DFT results

Task: estimate the r²SCANh result for the Ge_Si defect in Au3 Rb1 Si1 (R3) (1 out of 7) (remark: doubtful).
Answer: theoretical maximum gap around the Fermi energy 0.449 eV and theoretical E_LUMO − E_HOMO 0.449 eV

Q: What does r²SCAN+rVV10 give for the neutral Va_Ge defect (site 4 of 14) in ordered Sn₀.₀₆₂₅Ge₀.₈₇₅Si₀.₀₆₂₅ (R3m) (periodic cell with 48 atoms)?
A: The highest spin moment of any atom is 0.000 μB.

Q: What does DFT (r2SCAN) give for Mn1 Sn4 Te5 (I4)?
A: The a is 9.903 Å, the c-axis lattice parameter is 6.345 Å, the ρ is 6.232 g/cm^3, the nearest-neighbor distance averaged over all atoms is 2.992 Å and the average distance between Te and its 6 nearest neighbours is 3.150 Å.

Task: estimate the DFT (r2SCAN) result for GaAl2NP2 (Imm2).
Answer: G_VRH 64.85 GPa, aggregate Young's modulus Y (VRH) 162.4 GPa, polycrystalline Poisson's ratio ν (Hill average) 0.252, longitudinal acoustic velocity (polycrystalline average) 7.712 km/s, aggregate shear-wave velocity VS 4.438 km/s and Debye temperature from elastic constants 573.1 K

Q: What does DFT (r2SCAN) give for a neutral Zn-on-Mg antisite (site 2 of 2) in Mg2Cd2Zn3O7 (R3m) (42-atom cell, from the pure elements)?
A: The energy of formation is 2.4 eV.

Q: What does BEEF-vdW give for the neutral Hᵢ defect in Ge2 Ni4 Si2 Zr3 (C2/m) (periodic cell with 33 atoms)?
A: The density of states within about 0.4 eV of the Fermi energy is 0.418 states/eV per atom.

Q: What does DFT (r2SCAN) give for Al substituting for Ni in Mg2Ni3B (R-3m) (1 in 12)?
A: The a is 4.850 Å, the c-axis lattice parameter is 10.40 Å, the average of the 12 shortest interatomic distances from the doping site is 2.584 Å and the volume change per atom is 2.132 %.

Task: estimate the DFT (r2SCAN) result for the (100) face of La2 Ni2 Sn1 (P4/mbm) (3.7 Å thick film).
Answer: density of states within about 0.2 eV of the Fermi energy 0.919 states/eV per atom

Q: What does DFT (PBEsol) give for a (001) film of Al2 Cr1 (roughly 12 Å in thickness, outermost Al sites occupied by Ga)?
A: The WF is 4.6 eV.

Task: estimate the DFT (PBEsol) result for Ag3 Au2 In2 (C2/m).
Answer: bulk modulus 107 GPa

Task: estimate the DFT (PBEsol) result for the (100) face of Au3 Cu2 Pd3 (Immm) (3.9 Å thick film).
Answer: surface energy 1.7 J m⁻²

Task: estimate the DFT (LDA) result for the Al_C defect (site 1 of 3) in C3 Ge1 Si12 (Cm) (1 out of 6) (remark: doubtful: it includes the strain energy of another functional's geometry).
Answer: energy of substitution 0.0 eV

Q: What does DFT (r2SCAN) give for Ga1 Ni1 Pt1 Sc1 (P6₃mc)?
A: The density of states within about 0.2 eV of the Fermi energy is 0.635 states/eV per atom.

Q: What does DFT (LDA) give for the neutral Ca_Ir defect in B1 Ca3 Ir2 (C2/c) (periodic cell with 24 atoms)?
A: The density of states within about 0.4 eV of the Fermi energy is 0.503 states/eV per atom.

Q: What does PET-OMat-S (machine-learned potential) give for Mn2ZnO6 (P-31m)?
A: The bulk modulus is 133 GPa.

Q: What does LAK give for the neutral Kᵢ defect in H6 K2 Na1 Rh1 (P3̄m1) (30-atom supercell, referenced to the pure elements) (remark: doubtful: it includes the strain energy of another functional's geometry)?
A: The energy of formation is 1.4 eV.

Task: estimate the OFR2 result for a neutral Ca-on-Au antisite in Ca3Mg2Au3 (P-31m) (48-atom cell).
Answer: density of states within about 0.4 eV of the Fermi energy 0.544 states/eV per atom

Task: estimate the DFT (r2SCAN) result for Co1 Sn4 (I4₁/acd).
Answer: formation energy 0.1 eV atom⁻¹

Q: What does DFT (r2SCAN) give for the (112̄0) face of ordered Mg₀.₄Cd₀.₆Se₀.₆Te₀.₄ (R3m) (8.8 Å thick film)?
A: The electron affinity χ is 3.8 eV.

Q: What does PET-OMat-S (machine-learned potential) give for the S_Se defect (6-fold site) in O2 Se3 Y4 (C2/m) (1 out of 9)?
A: The energy of substitution is -0.6 eV.

Q: What does hybrid DFT (HSE06) give for the (110) face of Ag2 In3 (C2/m) (9.0 Å thick film) (remark: doubtful)?
A: The WF is 3.9 eV.

Q: What does PET-OMat-S (machine-learned potential) give for MgCdZn4P4 (C2/m)?
A: The formation energy is -0.2 eV atom⁻¹.

Task: estimate the DFT (r2SCAN) result for the neutral Ti_Sr defect in O12 Sr4 Ta1 Ti3 (Im3̄m) (periodic cell with 40 atoms).
Answer: density of states within about 0.4 eV of the Fermi energy 0.337 states/eV per atom

Q: What does DFT (PBEsol) give for C4 O1 Ti5 (Immm)?
A: The Debye temperature from elastic constants is 933.7 K.

Q: What does DFT (PBEsol) give for B1 P2 Ti6 (P6̄2m)?
A: The lowest zone-center optical phonon frequency (negative if imaginary) is 214.0 cm⁻¹.

Q: What does DFT (PBEsol) give for the (100) surface of PuIr2Si2 (P4/nmm) (6.1 Å film) (remark: not the ground state)?
A: The nearest-neighbor distance averaged over all atoms is 2.496 Å, the slab thickness between the outermost nuclei is 4.296 Å and the minimum nearest-neighbour distance is 2.332 Å.

Task: estimate the PBEsol+U result for Be3 Se1 Te3 Zn1 (Pmm2).
Answer: theoretical electronic band gap 1.3 eV

Task: estimate the hybrid DFT (HSE06) result for La1 P1 S1 (Pnma).
Answer: formation energy -1.9 eV atom⁻¹

Task: estimate the PBEsol+DMFT result for the (112̄0) face of O6 Ta1 Ti2 (P3̄1m) (9.9 Å thick film).
Answer: highest long-lived on-site d-electron moment in the paramagnetic (PM) phase 0.467 μB, highest instantaneous on-site magnetic moment of the d electrons 1.295 μB and quasiparticle mass enhancement factor m*/mb 1.613

Q: What does hybrid DFT (HSE06) give for TiRh5Ga4 (P4/mmm)?
A: The density of states within about 0.2 eV of the Fermi energy is 0.217 states/eV per atom.

Task: estimate the MACE-MPA-0 (machine-learned potential) result for PdNiAuIn2 (P3m1) (remark: without LO-TO splitting).
Answer: top zone-centre optical mode 196 cm⁻¹

Q: What does SevenNet-0 (machine-learned potential) give for a neutral Zn vacancy (site 2 of 2) in MgTiRh4Zn2 (P4/mmm) (32-atom cell, from the pure elements)?
A: The energy of formation is 2.6 eV.